{"formula": "C14H4Br10", "sg": "P-1", "case": "at 1 GPa", "xc": "rVV10", "hole conductivity effective mass (directional harmonic mean) [m0]": 2.252}
{"formula": "MgV2O5", "sg": "Cmcm", "case": "+1.2% uniaxial strain along [001]", "xc": "GGA-PBEsol", "remark": "doubtful", "hole conductivity effective mass (directional harmonic mean) [m0]": 5.443}